DFT results

compound & space group & system & functional & result \\
\hline
K2CdSiS4 & I-42m & - & PET-OMAD-S (machine-learned potential) & wavenumber of the lowest-lying optical phonon at the Brillouin zone centre (negative if imaginary) 74.35 cm⁻¹ \\
RbK3N4F2 & Cm & under an applied pressure of 15 GPa & DFT-r2SCAN & wavenumber of the lowest-lying optical phonon at the Brillouin zone centre (negative if imaginary) 67.12 cm⁻¹ \\
Hf3CN2 & Immm & - & DFT-HSE06 & wavenumber of the lowest-lying optical phonon at the Brillouin zone centre (negative if imaginary) 136.9 cm⁻¹ \\
TiSHI & R3m & - & rVV10 & wavenumber of the lowest-lying optical phonon at the Brillouin zone centre (negative if imaginary) 121.2 cm⁻¹ \\
RaCaSe2 & R-3m & - & DFT-r2SCAN & wavenumber of the lowest-lying optical phonon at the Brillouin zone centre (negative if imaginary) 80.62 cm⁻¹ \\
NbW4Mo & P3m1 & - & PET-OMat-S (machine-learned potential) & wavenumber of the lowest-lying optical phonon at the Brillouin zone centre (negative if imaginary) 148.9 cm⁻¹ \\
Fe2GaV & Fm-3m & - & DFT-PBEsol & wavenumber of the lowest-lying optical phonon at the Brillouin zone centre (negative if imaginary) 216.5 cm⁻¹ \\
Zn5S2SeTe2 & Cm & +2% biaxial strain in (001), no Poisson relaxation & Stillinger-Weber (force field) & wavenumber of the lowest-lying optical phonon at the Brillouin zone centre (negative if imaginary) 72.55 cm⁻¹ \\
RuIrNi2Al4 & Pmm2 & - & DFT-PBEsol & wavenumber of the lowest-lying optical phonon at the Brillouin zone centre (negative if imaginary) 94.47 cm⁻¹ \\
BaSrMgTeO6 & Cm & - & SevenNet-0 (machine-learned potential) & wavenumber of the lowest-lying optical phonon at the Brillouin zone centre (negative if imaginary) 13.92 cm⁻¹ \\
BaAu2Ga2 & I4/mmm & +2.25% uniaxial strain along [001], other dimensions held & DFT-HSE06 & wavenumber of the lowest-lying optical phonon at the Brillouin zone centre (negative if imaginary) 53.80 cm⁻¹ \\
BaCaNb2O6 & Fm-3m & under an applied pressure of 7.5 GPa & DFT-PBEsol & wavenumber of the lowest-lying optical phonon at the Brillouin zone centre (negative if imaginary) -127.6 cm⁻¹ \\
CsNaMg2Sb2 & P-3m1 & - & DFT-PBEsol & wavenumber of the lowest-lying optical phonon at the Brillouin zone centre (negative if imaginary) 47.94 cm⁻¹ \\
TiMo2Sb & Ama2 & - & DFT-PBEsol & wavenumber of the lowest-lying optical phonon at the Brillouin zone centre (negative if imaginary) 111.8 cm⁻¹; dimensionless electron–phonon coupling λel-ph 0.480; electronic mean free path at room temperature 4.155 nm \\
ordered ZrSe0.5S0.5 & Imma & - & DFT-r2SCAN & wavenumber of the lowest-lying optical phonon at the Brillouin zone centre (negative if imaginary) 32.77 cm⁻¹ \\
NaCaLuH6 & P-6 & (0001) plane strained biaxially by -1% & DFT-PBEsol & wavenumber of the lowest-lying optical phonon at the Brillouin zone centre (negative if imaginary) 50.55 cm⁻¹; one-third of the trace of the high-frequency dielectric tensor 4.798; long-wavelength index of refraction (isotropic average) 2.191; ne − no 0.026 \\